Relaxed structures from a DFT study of an ordered alloy with Sn on 1 of 8 Ge sites in Ge (Fd-3m); neutral Ge7Sn cell of symmetry P-43m, in shear on (111) along [11-2]

They can include metastable forms, forms that only their symmetry keeps from distorting, and reference structures, such as a clean host or a free molecule. Many lattices were held, and may come from another functional.

The crystal with its guest (Ge7Sn), relaxed in r2SCAN with its shear strain held at 1.4% and its other strains free:
{"group": "Cm", "cell": {"a": 8.251, "b": 8.213, "c": 5.755, "beta": 90.18}, "sites": [["Ge", "2a", 0.0001, 0.5, 0], ["Ge", "2a", 0.2414, 0.5, 0.7421], ["Ge", "2a", 0.2584, 0, 0.7419], ["Ge", "4b", 0.2501, 0.2501, 0.4998], ["Ge", "4b", 0.4998, 0.2417, 0.2586], ["Sn", "2a", 0.0003, 0, 0.9993]]}

The crystal with its guest (Ge7Sn), relaxed in r2SCAN with its shear strain held at 3.5% and its other strains free:
{"group": "Cm", "cell": {"a": 8.328, "b": 8.233, "c": 5.688, "beta": 90.39}, "sites": [["Ge", "2a", 0.0002, 0.5, 0.9999], ["Ge", "2a", 0.2411, 0.5, 0.7429], ["Ge", "2a", 0.2585, 0, 0.7423], ["Ge", "4b", 0.2501, 0.2501, 0.4994], ["Ge", "4b", 0.4996, 0.2419, 0.259], ["Sn", "2a", 0.0007, 0, 0.9982]]}

The crystal with its guest (Ge7Sn), relaxed in r2SCAN with its shear strain held at 7% and its other strains free:
{"group": "Cm", "cell": {"a": 8.46, "b": 8.266, "c": 5.577, "beta": 90.66}, "sites": [["Ge", "2a", 0.0005, 0.5, 0.9998], ["Ge", "2a", 0.2408, 0.5, 0.7438], ["Ge", "2a", 0.2587, 0, 0.7429], ["Ge", "4b", 0.2502, 0.2502, 0.4986], ["Ge", "4b", 0.4993, 0.2421, 0.26], ["Sn", "2a", 0.0011, 0, 0.9965]]}

The crystal with its guest (Ge7Sn), relaxed in r2SCAN with its shear strain held at 10.5% and its other strains free:
{"group": "Cm", "cell": {"a": 8.596, "b": 8.299, "c": 5.467, "beta": 90.79}, "sites": [["Ge", "2a", 0.0005, 0.5, 0.999], ["Ge", "2a", 0.2408, 0.5, 0.7451], ["Ge", "2a", 0.2586, 0, 0.7435], ["Ge", "4b", 0.2502, 0.2503, 0.4976], ["Ge", "4b", 0.4991, 0.2422, 0.2611], ["Sn", "2a", 0.0014, 0, 0.9951]]}

The crystal with its guest (Ge7Sn), relaxed in r2SCAN with its shear strain held at 14% and its other strains free:
{"group": "Cm", "cell": {"a": 8.732, "b": 8.334, "c": 5.355, "beta": 90.82}, "sites": [["Ge", "2a", 0.0004, 0.5, 0.9986], ["Ge", "2a", 0.2404, 0.5, 0.7459], ["Ge", "2a", 0.2587, 0, 0.7446], ["Ge", "4b", 0.2503, 0.2502, 0.4965], ["Ge", "4b", 0.4993, 0.2424, 0.2625], ["Sn", "2a", 0.0012, 0, 0.9929]]}

The crystal with its guest (Ge7Sn), relaxed in r2SCAN with its shear strain held at 17.5% and its other strains free:
{"group": "Cm", "cell": {"a": 8.865, "b": 8.366, "c": 5.241, "beta": 90.8}, "sites": [["Ge", "2a", 0.0005, 0.5, 0.998], ["Ge", "2a", 0.2402, 0.5, 0.7467], ["Ge", "2a", 0.259, 0, 0.7458], ["Ge", "4b", 0.2503, 0.2501, 0.4951], ["Ge", "4b", 0.4993, 0.2426, 0.2644], ["Sn", "2a", 0.0012, 0, 0.9906]]}

The crystal with its guest (Ge7Sn), relaxed in r2SCAN with its shear strain held at 21% and its other strains free:
{"group": "Cm", "cell": {"a": 8.997, "b": 8.393, "c": 5.126, "beta": 90.68}, "sites": [["Ge", "2a", 0.0006, 0.5, 0.9979], ["Ge", "2a", 0.2399, 0.5, 0.7481], ["Ge", "2a", 0.2598, 0, 0.7474], ["Ge", "4b", 0.25, 0.2501, 0.4933], ["Ge", "4b", 0.4992, 0.2428, 0.2662], ["Sn", "2a", 0.0012, 0, 0.9873]]}

The crystal with its guest (Ge7Sn), relaxed in r2SCAN with its shear strain held at 24.5% and its other strains free:
{"group": "Cm", "cell": {"a": 9.127, "b": 8.416, "c": 5.011, "beta": 90.52}, "sites": [["Ge", "2a", 0.0005, 0.5, 0.9979], ["Ge", "2a", 0.239, 0.5, 0.7495], ["Ge", "2a", 0.2607, 0, 0.749], ["Ge", "4b", 0.25, 0.2501, 0.4909], ["Ge", "4b", 0.4994, 0.2434, 0.2693], ["Sn", "2a", 0.0009, 0, 0.9831]]}

The crystal with its guest (Ge7Sn), relaxed in r2SCAN with its shear strain held at 31.5% and its other strains free:
{"group": "Cm", "cell": {"a": 9.399, "b": 8.453, "c": 4.792, "beta": 90.11}, "sites": [["Ge", "2a", 0.2376, 0.5, 0.7539], ["Ge", "2a", 0.2622, 0, 0.7533], ["Ge", "2a", 0.5, 0, 0.9969], ["Ge", "4b", 0.2501, 0.2501, 0.486], ["Ge", "4b", 0.4999, 0.2441, 0.2751], ["Sn", "2a", 0.0002, 0, 0.9735]]}

The crystal with its guest (Ge7Sn), relaxed in r2SCAN with its shear strain held at 35% and its other strains free:
{"group": "Cm", "cell": {"a": 9.528, "b": 8.475, "c": 4.68, "beta": 90.12}, "sites": [["Ge", "2a", 0.0001, 0.5, 0.996], ["Ge", "2a", 0.237, 0.5, 0.7561], ["Ge", "2a", 0.2629, 0, 0.7559], ["Ge", "4b", 0.25, 0.25, 0.4833], ["Ge", "4b", 0.4999, 0.2443, 0.2787], ["Sn", "2a", 0.0002, 0, 0.968]]}

The crystal with its guest (Ge7Sn), relaxed in r2SCAN with its shear strain held at 28% and its other strains free:
{"group": "Cm", "cell": {"a": 9.265, "b": 8.434, "c": 4.902, "beta": 90.32}, "sites": [["Ge", "2a", 0.0001, 0.5, 0.997], ["Ge", "2a", 0.2384, 0.5, 0.7516], ["Ge", "2a", 0.2612, 0, 0.7509], ["Ge", "4b", 0.2501, 0.2501, 0.4885], ["Ge", "4b", 0.4997, 0.2436, 0.2721], ["Sn", "2a", 0.0005, 0, 0.9793]]}

The crystal with its guest (Ge7Sn), relaxed in PBEsol with its shear strain held at 1.4% and its other strains free:
{"group": "Cm", "cell": {"a": 8.238, "b": 8.198, "c": 5.746, "beta": 90.18}, "sites": [["Ge", "2a", 0.0001, 0.5, 0.9999], ["Ge", "2a", 0.2413, 0.5, 0.7421], ["Ge", "2a", 0.2584, 0, 0.7418], ["Ge", "4b", 0.2501, 0.25, 0.4996], ["Ge", "4b", 0.4998, 0.2417, 0.2588], ["Sn", "2a", 0.0003, 0, 0.9993]]}

The crystal with its guest (Ge7Sn), relaxed in PBEsol with its shear strain held at 3.5% and its other strains free:
{"group": "Cm", "cell": {"a": 8.316, "b": 8.22, "c": 5.681, "beta": 90.43}, "sites": [["Ge", "2a", 0.0004, 0.5, 0.9998], ["Ge", "2a", 0.241, 0.5, 0.7427], ["Ge", "2a", 0.2584, 0, 0.7421], ["Ge", "4b", 0.2503, 0.2502, 0.4992], ["Ge", "4b", 0.4995, 0.2418, 0.2594], ["Sn", "2a", 0.0008, 0, 0.9983]]}

The crystal with its guest (Ge7Sn), relaxed in PBEsol with its shear strain held at 7% and its other strains free:
{"group": "Cm", "cell": {"a": 8.447, "b": 8.255, "c": 5.569, "beta": 90.66}, "sites": [["Ge", "2a", 0.0005, 0.5, 0.9996], ["Ge", "2a", 0.2407, 0.5, 0.7437], ["Ge", "2a", 0.2586, 0, 0.7428], ["Ge", "4b", 0.2503, 0.2502, 0.4984], ["Ge", "4b", 0.4992, 0.2421, 0.2604], ["Sn", "2a", 0.0012, 0, 0.9964]]}

The crystal with its guest (Ge7Sn), relaxed in PBEsol with its shear strain held at 10.5% and its other strains free:
{"group": "Cm", "cell": {"a": 8.579, "b": 8.289, "c": 5.455, "beta": 90.77}, "sites": [["Ge", "2a", 0.0006, 0.5, 0.9993], ["Ge", "2a", 0.2405, 0.5, 0.7447], ["Ge", "2a", 0.2589, 0, 0.7436], ["Ge", "4b", 0.2502, 0.2502, 0.4973], ["Ge", "4b", 0.499, 0.2423, 0.2617], ["Sn", "2a", 0.0014, 0, 0.9944]]}

The crystal with its guest (Ge7Sn), relaxed in PBEsol with its shear strain held at 14% and its other strains free:
{"group": "Cm", "cell": {"a": 8.709, "b": 8.322, "c": 5.338, "beta": 90.77}, "sites": [["Ge", "2a", 0.0006, 0.5, 0.9988], ["Ge", "2a", 0.2402, 0.5, 0.7457], ["Ge", "2a", 0.2593, 0, 0.7446], ["Ge", "4b", 0.2502, 0.2502, 0.496], ["Ge", "4b", 0.499, 0.2424, 0.2634], ["Sn", "2a", 0.0014, 0, 0.992]]}

The crystal with its guest (Ge7Sn), relaxed in PBEsol with its shear strain held at 17.5% and its other strains free:
{"group": "Cm", "cell": {"a": 8.843, "b": 8.354, "c": 5.225, "beta": 90.72}, "sites": [["Ge", "2a", 0.0006, 0.5, 0.9988], ["Ge", "2a", 0.2397, 0.5, 0.747], ["Ge", "2a", 0.2598, 0, 0.7459], ["Ge", "4b", 0.2502, 0.2502, 0.4945], ["Ge", "4b", 0.4991, 0.2429, 0.2653], ["Sn", "2a", 0.0013, 0, 0.9888]]}

The crystal with its guest (Ge7Sn), relaxed in PBEsol with its shear strain held at 24.5% and its other strains free:
{"group": "Cm", "cell": {"a": 9.109, "b": 8.392, "c": 4.998, "beta": 90.44}, "sites": [["Ge", "2a", 0.0004, 0.5, 0.9983], ["Ge", "2a", 0.2384, 0.5, 0.7504], ["Ge", "2a", 0.2614, 0, 0.7495], ["Ge", "4b", 0.25, 0.2501, 0.4893], ["Ge", "4b", 0.4994, 0.2438, 0.2717], ["Sn", "2a", 0.0009, 0, 0.98]]}

The crystal with its guest (Ge7Sn), relaxed in PBEsol with its shear strain held at 28% and its other strains free:
{"group": "Cm", "cell": {"a": 9.233, "b": 8.408, "c": 4.881, "beta": 90.27}, "sites": [["Ge", "2a", 0.0002, 0.5, 0.9987], ["Ge", "2a", 0.2375, 0.5, 0.7524], ["Ge", "2a", 0.2624, 0, 0.7517], ["Ge", "4b", 0.25, 0.2501, 0.4868], ["Ge", "4b", 0.4997, 0.2445, 0.2747], ["Sn", "2a", 0.0005, 0, 0.9742]]}

The crystal with its guest (Ge7Sn), relaxed in PBEsol with its shear strain held at 31.5% and its other strains free:
{"group": "Cm", "cell": {"a": 9.336, "b": 8.426, "c": 4.75, "beta": 90.1}, "sites": [["Ge", "2a", 0.0001, 0.5, 0.9999], ["Ge", "2a", 0.2362, 0.5, 0.7545], ["Ge", "2a", 0.2636, 0, 0.7544], ["Ge", "4b", 0.2501, 0.25, 0.4844], ["Ge", "4b", 0.4999, 0.2456, 0.2779], ["Sn", "2a", 0.0002, 0, 0.9666]]}

The crystal with its guest (Ge7Sn), relaxed in PBEsol with its shear strain held at 21% and its other strains free:
{"group": "Cm", "cell": {"a": 8.973, "b": 8.37, "c": 5.11, "beta": 90.61}, "sites": [["Ge", "2a", 0.0005, 0.5, 0.9985], ["Ge", "2a", 0.239, 0.5, 0.7485], ["Ge", "2a", 0.2605, 0, 0.7476], ["Ge", "4b", 0.2502, 0.2502, 0.492], ["Ge", "4b", 0.4993, 0.2433, 0.2684], ["Sn", "2a", 0.0011, 0, 0.9846]]}

The crystal with its guest (Ge7Sn), relaxed in RPBE with its shear strain held at 1.4% and its other strains free:
{"group": "Cm", "cell": {"a": 8.45, "b": 8.412, "c": 5.894, "beta": 90.19}, "sites": [["Ge", "2a", 0.0002, 0.5, 0.9999], ["Ge", "2a", 0.2417, 0.5, 0.7423], ["Ge", "2a", 0.258, 0, 0.7422], ["Ge", "4b", 0.2501, 0.25, 0.4997], ["Ge", "4b", 0.4998, 0.242, 0.2584], ["Sn", "2a", 0.0003, 0, 0.9994]]}

The crystal with its guest (Ge7Sn), relaxed in RPBE with its shear strain held at 3.5% and its other strains free:
{"group": "Cm", "cell": {"a": 8.53, "b": 8.428, "c": 5.828, "beta": 90.44}, "sites": [["Ge", "2a", 0.0004, 0.5, 0.9997], ["Ge", "2a", 0.2414, 0.5, 0.743], ["Ge", "2a", 0.258, 0, 0.7427], ["Ge", "4b", 0.2502, 0.2501, 0.4993], ["Ge", "4b", 0.4995, 0.2421, 0.2589], ["Sn", "2a", 0.0007, 0, 0.9984]]}

The crystal with its guest (Ge7Sn), relaxed in RPBE with its shear strain held at 7% and its other strains free:
{"group": "Cm", "cell": {"a": 8.667, "b": 8.464, "c": 5.715, "beta": 90.71}, "sites": [["Ge", "2a", 0.0006, 0.5, 0.9994], ["Ge", "2a", 0.2411, 0.5, 0.7439], ["Ge", "2a", 0.2581, 0, 0.7433], ["Ge", "4b", 0.2503, 0.2501, 0.4985], ["Ge", "4b", 0.4993, 0.2422, 0.2598], ["Sn", "2a", 0.0011, 0, 0.9968]]}

The crystal with its guest (Ge7Sn), relaxed in RPBE with its shear strain held at 10.5% and its other strains free:
{"group": "Cm", "cell": {"a": 8.802, "b": 8.501, "c": 5.599, "beta": 90.84}, "sites": [["Ge", "2a", 0.0006, 0.5, 0.9991], ["Ge", "2a", 0.2409, 0.5, 0.7448], ["Ge", "2a", 0.2583, 0, 0.744], ["Ge", "4b", 0.2503, 0.2502, 0.4977], ["Ge", "4b", 0.4992, 0.2423, 0.2608], ["Sn", "2a", 0.0012, 0, 0.9952]]}

The crystal with its guest (Ge7Sn), relaxed in RPBE with its shear strain held at 14% and its other strains free:
{"group": "Cm", "cell": {"a": 8.939, "b": 8.539, "c": 5.485, "beta": 90.93}, "sites": [["Ge", "2a", 0.0007, 0.5, 0.9988], ["Ge", "2a", 0.2407, 0.5, 0.7455], ["Ge", "2a", 0.2585, 0, 0.7447], ["Ge", "4b", 0.2503, 0.2502, 0.4967], ["Ge", "4b", 0.499, 0.2424, 0.2621], ["Sn", "2a", 0.0014, 0, 0.9933]]}

The crystal with its guest (Ge7Sn), relaxed in RPBE with its shear strain held at 17.5% and its other strains free:
{"group": "Cm", "cell": {"a": 9.077, "b": 8.571, "c": 5.368, "beta": 90.86}, "sites": [["Ge", "2a", 0.0006, 0.5, 0.9983], ["Ge", "2a", 0.2405, 0.5, 0.7467], ["Ge", "2a", 0.2588, 0, 0.7456], ["Ge", "4b", 0.2502, 0.2502, 0.4954], ["Ge", "4b", 0.4991, 0.2426, 0.2637], ["Sn", "2a", 0.0014, 0, 0.9912]]}

The crystal with its guest (Ge7Sn), relaxed in RPBE with its shear strain held at 21% and its other strains free:
{"group": "Cm", "cell": {"a": 9.218, "b": 8.605, "c": 5.255, "beta": 90.76}, "sites": [["Ge", "2a", 0.0006, 0.5, 0.9978], ["Ge", "2a", 0.2401, 0.5, 0.7477], ["Ge", "2a", 0.2593, 0, 0.7469], ["Ge", "4b", 0.2502, 0.2501, 0.4935], ["Ge", "4b", 0.4992, 0.2428, 0.2661], ["Sn", "2a", 0.0012, 0, 0.9884]]}

The crystal with its guest (Ge7Sn), relaxed in RPBE with its shear strain held at 28% and its other strains free:
{"group": "Cm", "cell": {"a": 9.492, "b": 8.631, "c": 5.023, "beta": 90.35}, "sites": [["Ge", "2a", 0.0002, 0.5, 0.9966], ["Ge", "2a", 0.2388, 0.5, 0.7515], ["Ge", "2a", 0.2609, 0, 0.7509], ["Ge", "4b", 0.2501, 0.2501, 0.4885], ["Ge", "4b", 0.4997, 0.2434, 0.2722], ["Sn", "2a", 0.0006, 0, 0.9797]]}

The crystal with its guest (Ge7Sn), relaxed in RPBE with its shear strain held at 31.5% and its other strains free:
{"group": "Cm", "cell": {"a": 9.625, "b": 8.646, "c": 4.907, "beta": 90.12}, "sites": [["Ge", "2a", 0, 0.5, 0.9967], ["Ge", "2a", 0.2378, 0.5, 0.7538], ["Ge", "2a", 0.2621, 0, 0.7535], ["Ge", "4b", 0.2501, 0.25, 0.4857], ["Ge", "4b", 0.4999, 0.244, 0.2756], ["Sn", "2a", 0.0002, 0, 0.9734]]}

The crystal with its guest (Ge7Sn), relaxed in RPBE with its shear strain held at 24.5% and its other strains free:
{"group": "Cm", "cell": {"a": 9.353, "b": 8.625, "c": 5.136, "beta": 90.56}, "sites": [["Ge", "2a", 0.0003, 0.5, 0.9972], ["Ge", "2a", 0.2395, 0.5, 0.7494], ["Ge", "2a", 0.2599, 0, 0.7486], ["Ge", "4b", 0.2502, 0.2501, 0.4911], ["Ge", "4b", 0.4995, 0.243, 0.2689], ["Sn", "2a", 0.0009, 0, 0.9848]]}
